Computed values

## tetragonal Mn6ZnGeC2 in P4/mmm, no. 123
PET-OMat-S (machine-learned potential) results
VRH shear modulus G: 74.09 GPa
VRH-averaged elastic modulus E: 188.4 GPa
C11: 301.7 GPa
C12: 67.53 GPa
C13: 59.85 GPa
C33: 261.6 GPa

## wurtzite mercury(II) telluride, using the CdTe cell parameters
PBE results
average nearest-neighbour interatomic distance: 2.870 angstrom
mean Hg-site bond distance (CN = 4): 2.871 angstrom

## SnPbHf2O6 in Amm2
HSE06@PBE results
computed energy band gap: 3.28 eV

## orthorhombic PtNiSi2 in Pmc21, no. 26, +1.2% uniaxial strain parallel to [010]
r²SCAN results
V/N: 13.5 Å³ per atom

## TiSi2-type RuAl2, +2% uniaxial strain parallel to [100]
r²SCAN results
strain energy: 5.376 meV/atom
uniaxial stress (tension positive): 6.303 GPa

## orthorhombic CoRu in Cmmm, no. 65, at 6 GPa
MACE-MPA-0 (machine-learned potential) results
V/N: 12.7 Å³ per atom

## cubic K2InMnF6 in Fm-3m, no. 225
PBE+U results
ΔH_f: -2.81 eV per atom

## monoclinic ordered Ga0.125Al0.875As in C2/m, no. 12, -2.25% strain along the [100] axis, no transverse cell relaxation
GFN1-xTB (tight binding) results
remark: doubtful: it relaxed to a cell whose proportions differ from the given one's by over 8%
strain energy: 3.860 meV/atom
uniaxial stress (tension positive): -3.985 GPa

## PbSTe, nanosheet, using the SnSTe cell parameters
PBEsol results
computed energy band gap: 0.00 eV

## monoclinic NbWS4 in Cm, no. 8, (100) plane strained biaxially by +2.4%
PBE+D3(BJ) results
V/N: 18.5 Å³ per atom

## hexagonal LiCuS in P63/mmc, no. 194, (0001) plane strained biaxially by +2%
PBE results
unit-cell parameter a: 3.956 angstrom
unit-cell parameter c: 6.853 angstrom
ρ: 3.667 g/cm³
average nearest-neighbour interatomic distance: 2.474 angstrom
smallest first-neighbour distance of sulfur: 2.284 angstrom
longest S bond length in the first coordination shell: 2.284 angstrom

## rhombohedral RuCoNi2Al4 in R-3m, no. 166, (0001)-plane biaxial strain: +1.6%, cell clamped out of plane
PBE results
average nearest-neighbour interatomic distance: 2.504 angstrom
smallest first-neighbour distance of ruthenium: 2.570 angstrom
longest Ru bond length in the first coordination shell: 2.573 angstrom

## rhombohedral sodium metaniobate in R3m, no. 160
HSE06 results
computed energy band gap: 3.72 eV
experiment: NaNbO3 (Pbcm): band gap 3.28 eV (approximate)

## BaCaSn2O6 in P4/mmm
PBE results
V/N: 14.0 Å³ per atom

## trigonal ordered GaSe0.25S0.75 in P3m1, no. 156
PBE+D3(BJ) results
remark: doubtful
average electron effective mass: 0.18 mₑ

## trigonal TaMoN2 in P3m1, no. 156, +1% uniaxial strain parallel to [0001]
r²SCAN results
V/N: 10.5 Å³ per atom